Simulation summary

clean gold (111) surface, ordered monolayer of the alcohol C18H38O (R-OH → RO* + ½ H2, R = octadecyl), packing density 3.92 molecules/nm², 2 per supercell by rev-vdW-DF2 (remark: not checked against measurements; without the herringbone reconstruction) → SAM formation energy per molecule vs the unfunctionalized surface and gas-phase precursor (negative if exothermic) -0.62 eV, monolayer formation energy per unit area from the uncoated surface and the gas (negative if favourable) -2.4 eV/nm², work function of the unfunctionalized surface 5.49 eV
clean tantalum (110) surface, ordered monolayer of the phosphonic acid C12H11O3P (R-PO(OH)2 → RPO3H* + ½ H2, R = biphenyl-4-yl), packing density 4.35 molecules/nm², 2 per supercell by optB88-vdW on rev-vdW-DF2 geometries (remark: not checked against measurements) → SAM formation energy per molecule vs the unfunctionalized surface and gas-phase precursor (negative if exothermic) -3.94 eV
clean copper (100) surface, ordered monolayer of the sulfonic acid C4H10O3S (R-SO3H → RSO3* + ½ H2, R = butyl), packing density 3.94 molecules/nm², 1 per supercell by r²SCAN+rVV10 on rev-vdW-DF2 geometries (remark: not checked against measurements) → SAM formation energy per molecule vs the unfunctionalized surface and gas-phase precursor (negative if exothermic) -1.97 eV, work function of the unfunctionalized surface 4.66 eV
unpassivated (10-10) face of wurtzite ZnO, ordered monolayer of the thiol C6H5F9S (R-SH → RS* + H*, R = 1H,1H,2H,2H-perfluorohexyl, H* on a surface anion), packing density 2.98 molecules/nm², 1 per supercell by rev-vdW-DF2 (remark: not checked against measurements) → SAM formation energy per molecule vs the unfunctionalized surface and gas-phase precursor (negative if exothermic) -2.32 eV, monolayer formation energy per unit area from the uncoated surface and the gas (negative if favourable) -6.9 eV/nm²